Calculated properties

[r2SCAN] Hg₃Zn₄S₇ [I4̄m2, no. 119]: lattice constant a = 3.938 Å, lattice constant c = 39.93 Å
[PBEsol+DMFT] BaAg₂VS₄ (010) surface [I222, no. 23], 3.5 Å thin film: largest lasting moment of a d shell in the paramagnet = 1.084 μB, largest instantaneous moment of a d shell = 1.880 μB, mass enhancement of the quasiparticles = 2.577
[PBEsol] SrP2 [P21/c]: volume = 23.4 Å³/atom
[HSE06] Cu₃NiTe₄ [P4̄3m, no. 215]: formation energy = -0.04 eV/atom
[rVV10] LaH2I [P-3m1], sheet, 2 layers: cleavage energy = 0.29 J/m2
[r2SCAN] CaPtSb [Pnma, no. 62], silicon replacing antimony, on 1 of 8 sublattice sites: density of states within about 0.4 eV of the Fermi level = 0.367 states/eV per atom
[HSE06] GaAl₂As₃ [P3m1, no. 156], silicon replacing arsenic (next to 1 Al and 3 Ga), on 1 of 12 sublattice sites: calculated widest gap near the Fermi level = 1.607 eV, calculated gap between filled and empty levels = 0.000 eV
[LDA] BaNCOI [Pnma]: calculated smallest direct gap = 4.300 eV